First-principles data

1. HfTaVC2 [R3m], neutral Hf vacancy, 35-atom cell: HSE12 DOS near E_F (about ±0.4 eV) 0.306 states/eV per atom
2. C1 Ga1 V2 [#194], Ir incorporated on the Ga sublattice, 12.5% Ir-doped: r2SCAN cell parameter a 2.912 Å, cell length c 12.82 Å, average distance from the dopant site to its 12 nearest neighbors 2.804 Å, change in cell volume per atom -0.129 %
3. Al1 Cu1 Nb1 Ni1 [#119]: MACE-MPA-0 (machine-learned potential) speed of sound (longitudinal, polycrystalline) 5.825 km/s, polycrystalline transverse sound velocity 2.735 km/s, θ_D from elastic constants 382.3 K
4. Ge3 Se4 Te1 Y8 [#166], Br incorporated on the Se sublattice (site 1 of 2), 1 out of 8: PBEsol DOS near E_F (about ±0.4 eV) 0.294 states/eV per atom
5. niobium monosulfide [#156], Ni incorporated on the Nb sublattice, 1 out of 18: HSE06 DOS near E_F (about ±0.4 eV) 0.439 states/eV per atom
6. Sr2AsPF2 [Pm]: HSE06 DOS near E_F (about ±0.4 eV) 0.136 states/eV per atom, mixing enthalpy with respect to Cmcm SrAsF and Cmcm SrPF 8.902 meV/atom
7. Al2 Ga3 In2 N7 [#8], Si incorporated on the Ga sublattice (site 3 of 3), 11.1% Si-doped: LDA calculated maximum bandgap in the neighbourhood of the Fermi energy 1.199 eV, calculated E_gap (HOMO-LUMO) 0.000 eV
8. Mn3Ru2CoAs3 [Amm2], (010) surface, 11.0 Å film: PBEsol net magnetization 1.30 Bohr magnetons per atom